Calculated properties

clean W(110), reaction Hf(NMe2)4 → Hf(NMe2)3* + NMe2* (Hf(NMe2)4 = tetrakis(dimethylamido)hafnium) at a full inhibitor layer of methanethiol (bound by MeSH → CH3S* + ½ H2; 8.1 per nm²), less one molecule per cell,, 1.48 nm² surface unit cell, gas-phase pressure of 10 Pa; transition-state theory on rev-vdW-DF2//r2SCAN+rVV10 (remark: not checked against measurements; a higher saddle may lie on the way; an unconfirmed saddle; the inhibitors move aside, over an unknown barrier; the reference layer relaxed to a lower form; with estimated vibrations); log10 of the surface reaction rate constant relative to the adsorbed state, k in s⁻¹, T = 250 °C: -25.4
5-atom Al cluster on TiN(111) terminated by a complete NH layer at the positions of the next N layer, lowest-energy structure found, unreacted with the surface; RPBE (remark: the same calculation in r2SCAN+rVV10 missed its lab check; an idealized termination); binding energy per atom relative to isolated adatoms (positive = bound): -0.14 eV; detachment energy of one atom to an isolated adatom: -0.27 eV; per-atom energy with the bulk metal as zero: 0.47 eV; E_b/n relative to isolated gas-phase atoms (positive = bound): 2.69 eV; fragmentation energy into adsorbed clusters of 3 and 2 atoms: 0.12 eV
a-In–Ga–Zn–O with cation ratio In:Ga:Zn = 5:1:3, O atom (bonded to 2 In and 2 Zn; 3.83 Å from the defect) at interstitial H (charge -1; as a hydroxyl; nearest metals Zn at 2.4 Å, Ga at 2.5 Å, In at 2.6 Å, In at 2.7 Å and In at 2.8 Å); LAK on r2SCAN geometries (remark: such values missed their lab check; a learned potential made the glass; metals trap two of the electrons, and in HSE06 such forms are almost never as stable as charge +1); NQCC C_Q for ¹⁷O: 1.66 MHz
O vacancy near an interface of the Hf0.5Zr0.5O2/SiO2/Si(001) stack, 1.7 Å into the amorphous SiO2 from interface 3, the second interface of SiO2 with Hf0.5Zr0.5O2, at a site bonded to 2 Si; hybrid DFT (HSE06) (remark: one site in one model; one charge is only metastable; this method missed its lab check; includes rebonding); ΔQ (+1/0): 10.4 amu^½ Å
alpha-quartz SiO2 (P3221), As on Si's site, charge 0, spin 1/2, about C2 symmetry, nucleus: O with 1 Si at 1.63 Å and 1 As at 1.74 Å, 1.74 Å from the atom with the most spin, mean of 2 alike; r2SCAN on HSE06 geometries (remark: this charge is never the stable one); ¹⁷O C_Q: -7.67 MHz; ∫(ρ↑ − ρ↓) dV over the atom's Voronoi cell: 0.040 electrons
the gas-phase reaction Al(CH3CH(CH3)O)(N(CH3)2)2 → Al(N(CH3)2)2 + CH3CH(CH3)O; a collision-limit estimate on PBE0-D3(BJ) with Lindemann falloff (remark: not checked against measurements); common logarithm of an upper bound to k in s⁻¹ at 300 °C, N2 bath gas at 100 Pa: -21.8
wurtzite-structure AlN containing 8.33 at.% calcium and 8.33 at.% silicon relative to total cations, (0001) film, ε_xx = ε_yy = +2%, single SQS cell (Al40Ca4Si4N48); r2SCAN+rVV10 (remark: not checked against measurements); a-axis lattice constant: 3.204 Å; lattice constant c: 4.964 Å
an O vacancy holding two H in amorphous In-Ga oxide (In:Ga = 2:1); HSE06 (relaxed in HSE06) (remark: a learned potential made the glass; not checked against measurements; only 4 of 8 sites gave a value); site-to-site variation (standard deviation) of the reaction energy per H, vacancy (q = 0) filled from H2 gas to give the filled vacancy (q = 0), Fermi level at CBM: 0.20 eV
cubic TiC (Fm-3m), interstitial Ag (Ag_i); RPBE on r2SCAN geometries (remark: not checked against measurements; it pushes an atom of C off its site); heat of solution of Ag from bulk silver: 7.40 eV
a-In–Ga–Zn–O with cation ratio In:Ga:Zn = 2:1:2, In atom (bonded to 5 O; to 6 O without the defect; 3.62 Å from the defect) at an O vacancy holding one H (charge -1; as H on metal; the missing O was bonded to 2 In and 2 Zn; nearest metals In at 2.2 Å, In at 2.2 Å, Zn at 2.5 Å, Zn at 2.9 Å and Zn at 3.0 Å); DFT (r2SCAN) (remark: not checked against measurements; a learned potential made the glass; it may ionize in a larger cell; metals trap two of the electrons, and in HSE06 such forms are almost never as stable as charge +1; includes a lasting rearrangement of the glass; without the cell's charged background, about 0.2 eV higher per unit of positive charge; with the core hole its sign may differ); initial-state contribution to the In 1s binding energy shift from the average over In atoms in the defect-free film: 0.01 eV; initial-state indium 1s core-electron binding energy minus that of the same atom without the defect: 0.01 eV
product complex of the gas-phase ligand exchange TiCpCl3 + BH3 → TiHCpCl2 + BH2Cl, 2S+1 = 1; r2SCAN-D4//ωB97X-D3(BJ) (remark: not checked against measurements); relative enthalpy at 298 K (vs. separated reactants): -69.2 kJ mol⁻¹
P–O scission by OH⁻(aq) in PO(OH)2-OPO(OH)2 (PSG cluster model), 1 M etchant, +3 explicit H2O, dissociative route; ωB97M-V/SMD//B3LYP-D4 (remark: this method missed its lab check); overall free-energy barrier ΔG‡ (25 °C, largest climb from the reactants or any earlier minimum): 110.9 kJ mol⁻¹; log10 of the Eyring rate constant per bond (s⁻¹) at 25 °C and 1 M etchant: -6.6
intralayer Fe interstitial in free-standing monolayer 1T-SnS2; hybrid DFT (HSE06) (remark: the same atoms are lower as another defect; may be a broken-symmetry spin state; such sites, shapes and spins missed their lab check); total spin magnetization for charge state 0: 2 Bohr magnetons
monoclinic GaAl7N8 (Cm), N-site P (PN), chemically ordered alloy, host site 2a with 3 Al/1 Ga coordination, d_avg = 1.91 Å, Δμ = 0 relative to the pure elements; r2SCAN with HSE06 band edges (remark: not checked against measurements); formation energy ΔE_f with the Fermi level at the center of the bandgap: 4.23 eV; energetically most favorable charge state, Fermi level halfway between VBM and CBM: 0.00 e
hydroxylated monoclinic HfO2 (-111) facet with 2.3 terminal OH and 2.3 μ-OH groups per nm², C atom (bonded to 3 H and C; one of 4 alike) of intact adsorbed Hf(NEtMe)4, surface coverage 0.76 nm⁻²; HSE06 ΔSCF on r2SCAN+rVV10 geometries (remark: not checked against measurements); shift in C 1s binding energy from that of C bonded to 3 H and another C in tetrakis(ethylmethylamino)hafnium vapour: -0.49 eV
ligand redistribution Si(OCH3)4(g) + Si2H6(g) → SiH(OCH3)3(g) + CH3OSiH2SiH3(g); PW6B95-D3(BJ)//ωB97X-D3(BJ) (remark: not checked against measurements); enthalpy barrier at 298 K with respect to the free reactants on the singlet potential energy surface: 97.1 kJ mol⁻¹
native copper oxide modeled as Cu2O(100) with 5.6 bridging OH nm⁻², reaction O-H* + MoF6 → O-MoF5* + HF, 1.43 nm² surface unit cell, gas-phase pressure of 10 Pa; transition-state theory on optB88-vdW//r2SCAN+rVV10 (remark: r2SCAN+rVV10 missed its lab check on sticking probabilities; a spin crossing wasn't calculated; a structure isn't fully relaxed; an electron probably moves on adsorption; the adsorbed molecule is an ion); Arrhenius activation energy of the reaction from the adsorbed state at 250 °C: 0.61 eV; log10 of the surface reaction rate constant relative to the adsorbed state, k in s⁻¹, T = 250 °C: 5.8
3C-SiC (F-43m), Pb on C's site; hybrid DFT (HSE06); max. stable charge state q: 3 e; lowest value of q among the stable charge states: 0.00 e
gaseous AlH2(CF3), name: dihydrido(trifluoromethyl)aluminium; ωB97M-V//ωB97X-D3(BJ); cation energy change on optimisation from the neutral molecule's geometry (cation isomerises): -1.65 eV; negative-ion energy change on relaxing from the neutral's geometry: -0.37 eV
gaseous Se2, name: diselenium; r2SCAN-D4//ωB97X-D3(BJ) (remark: not checked against measurements); ionisation energy (vertical): 9.02 eV; AIE: 9.00 eV; electron affinity (vertical): 1.65 eV; vertical detachment energy (VDE) of the anion: 1.89 eV
decomposition of the NO adsorbate to N and O adatoms on ruthenium (10-11); harmonic transition-state theory on optB88-vdW//rev-vdW-DF2 (remark: the same calculation in rev-vdW-DF2 missed its lab check on barriers); log₁₀ of the forward rate constant k_f (s⁻¹) at 200 °C: 12.0; log₁₀ of the forward rate constant k_f (s⁻¹) at 300 °C: 12.2; log₁₀ of the forward rate constant k_f (s⁻¹) at 400 °C: 12.3; log10(k_rev/s⁻¹) at 300 °C, per site at unit coverages: -7.3
gaseous Cu(nacnac)(SMe2), nacnac: N,N'-dimethyl-2,4-pentanediiminato; PBE0-D3(BJ); permanent dipole moment: 3.23 D; HOMO energy, E_HOMO: -4.77 eV; theoretical HOMO-LUMO separation: 4.41 eV; ZPVE: 711.3 kJ mol⁻¹; standard molar entropy at 298 K: 570 J/(mol K); harmonic IR peak position of the most intense band: 1541 cm⁻¹
amorphous ternary oxide containing gallium and zinc in a mole ratio of 1 to 5, Zn atom (bonded to 4 O at 1.95 to 2.04 Å), melt-quench model no. 1, without defects; r2SCAN with semicore states (remark: such values missed their lab check; a learned potential made the glass); ⁶⁷Zn quadrupolar coupling constant C_Q: 15.2 MHz
an isolated pair of neutral Au and Pb atoms, lowest electronic state found, spin-unrestricted; scalar-relativistic CCSD(T) (remark: unlike r2SCAN's); number of excess majority-spin electrons at a distance of 1.5 Å: 1
sapphire (Al2O3), Al-site Y (YAl); DFT (r2SCAN); number of unpaired spins in charge state +1: 1; number of unpaired spins in charge state 0: 0.0
solid ruthenium 2,4-pentanedionate (Ru(C5H7O2)3), molecular crystal, P21/c, Z = 4 (primitive cell), ordered model of the disordered structure; PBE0-D4//rev-vdW-DF2 (remark: the same calculation in rev-vdW-DF2 missed its lab check on differences between like compounds); static-lattice sublimation energy: 134.5 kJ mol⁻¹; enthalpy of sublimation at 298 K: 129.1 kJ mol⁻¹; DFT-D4 dispersion term in the electronic sublimation energy: 141.1 kJ mol⁻¹
SiClCH3/HfSi(210) adsorption system (Si-terminated surface, crystal axes chosen so that b < c < a); r2SCAN+rVV10//rev-vdW-DF2 (remark: the same calculation in rev-vdW-DF2 missed its lab check; some starts fell apart, so it may be short-lived); reaction energy of formation from gaseous CH4, SiH4, HCl and H2: -1.63 eV
the reaction Al(CH3)2* → Al(CH3)* + CH3* on Rh(211); rev-vdW-DF2; Al–C distance in the transition state, breaking bond: 2.67 Å; TS imaginary mode frequency with a frozen slab (absolute value): 96 cm⁻¹; q_ads(TS), net Bader charge: 1.20 e; ΔE_ZPE‡ for the forward reaction: -0.02 eV
the reactant complex of the gas-phase reaction Al(CH3CH(CH3)O)(CH3)2 + SiH(OSiH3)3 → Al(Si(OSiH3)3)(CH3CH(CH3)O)(CH3) + CH4, singlet; second reactant: a molecular model of a hydride; surface modeled: silica; ωB97M-V//ωB97X-D3(BJ) (remark: not checked against measurements); relative enthalpy at 298 K (vs. separated reactants): -96.0 kJ mol⁻¹
CH2CHC* → CHCHC* + H* on the Si-terminated TaSi2(10-12) surface; RPBE//rev-vdW-DF2 (remark: not checked against measurements; the surface itself rearranges); energy of reaction with all species adsorbed separately: -0.29 eV
gas-phase dissociation InMePh⁻ → InMe⁻ + Ph; ωB97M-V//ωB97X-D3(BJ) (remark: not checked against measurements); 0 K dissociation energy: 3.00 eV
wurtzite-structure AlN containing 16.7 at.% magnesium and 8.33 at.% tantalum relative to total cations, (0001) film, ε_xx = ε_yy = -3%, single SQS cell (Al36Mg8Ta4N48); DFT (LDA) (remark: the same calculation in r2SCAN+rVV10 missed its lab check); thickness-extensional coupling factor squared, k_t²: 4.8 %